Simulation summary

Calculations on tetragonal Ni2CsSe2 (I4/mmm, tetragonal) with GGA-PBE yield a net magnetic moment of 0.26 μB per atom.
Calculations on a 2D sheet of cobalt(IV) oxide (CoO2) (uniaxially strained in-plane by +3.2%, normal to a shortest lattice vector) with r²SCAN yield a net magnetic moment of 0.33 μB per atom.
Calculations on cubic YFO (YFeO3) (Pm-3m, cubic) with r²SCAN yield a net magnetic moment of 0.75 μB per atom.
Calculations on orthorhombic FeCoPtRh (Pmmm, orthorhombic) (fixed FeCoPtNi cell) with BLYP yield a net magnetic moment of 1.11 μB per atom.
With PW91, we obtain for orthorhombic CoFe (Cmmm, orthorhombic) a net magnetic moment of 2.17 μB per atom. As measured, CoFe (CuZn type, Pm-3m) has a saturation moment per atom of 2.35 μB (0 K, ordered state).
With r²SCAN, we obtain for tetragonal SrMnSi (P4/nmm, tetragonal) a net magnetic moment of 0.77 μB per atom.
Calculations on a 2D sheet of Fe2PCl (fixed Fe2AsCl cell) with GGA-PBE yield a net magnetic moment of 1.28 μB per atom.
Calculations on cubic Ce3Sn (Pm-3m, cubic) (fixed La3Sn cell) with r²SCAN yield a net magnetic moment of 1.38 μB per atom.
Calculations on monoclinic Ca2InVO6 (C2/m, monoclinic) with r²SCAN yield a net magnetic moment of 0.00 μB per atom.
Calculations on monoclinic BaLa3Cr4O12 (Pm, monoclinic) with r²SCAN yield a net magnetic moment of 0.00 μB per atom.
With r²SCAN, we obtain for rhombohedral Cs2Mn3SiF12 (R-3m, rhombohedral) a net magnetic moment of 0.28 μB per atom.
Calculations on hexagonal TiSTe (P-6m2, hexagonal) with TPSS yield a net magnetic moment of 0.04 μB per atom.
Calculations on cubic K2MgNiF6 (Fm-3m, cubic) (P = 5 GPa) with GGA-PBE yield a net magnetic moment of 0.20 μB per atom.
Calculations on DyNbO4 (I41/amd) with HSE yield a net magnetic moment of 0.83 μB per atom.
With GGA-PBE, we obtain for WReS4 (P-6m2) a net magnetic moment of 0.08 μB per atom.
With GGA-PBEsol, we obtain for tetragonal Sc2V2CoCu (P4/mmm, tetragonal) a net magnetic moment of 0.12 μB per atom.
With DFT-LDA, we obtain for tetragonal BaMnGe (P4/nmm, tetragonal) (biaxially strained by -2.4% in the (001) plane) a net magnetic moment of 0.00 μB per atom.
With GGA-PBE, we obtain for orthorhombic CoPt3Al2 (Pmma, orthorhombic) a net magnetic moment of 0.00 μB per atom.
With LDA+U, we obtain for monoclinic manganese selenophosphate (MnPSe3) (C2/m, monoclinic) (fixed MnPS3 cell) a net magnetic moment of 0.00 μB per atom.
Calculations on orthorhombic Li4AgFeO4 (Aea2, orthorhombic) with r²SCAN yield a net magnetic moment of 0.50 μB per atom.
Calculations on B2 NiMn (P = 15 GPa) with GGA-PBEsol yield a net magnetic moment of 2.12 μB per atom.
Calculations on Mn2NiZn (P4/mmm) (-1% uniaxial strain along [100]) with GGA-PBE yield a net magnetic moment of 1.89 μB per atom.
With r²SCAN, we obtain for YCoNi4 (Cmmm) a net magnetic moment of 0.53 μB per atom.
Calculations on NaFeF3 (Cmcm) (spins ferromagnetic) with PBEsol+U yield a net magnetic moment of 0.80 μB per atom.